lutetium copper tungsten oxide LuCuW2O8 (P2/c); r2SCAN meta-GGA; net spin moment: 0.00 μB per atom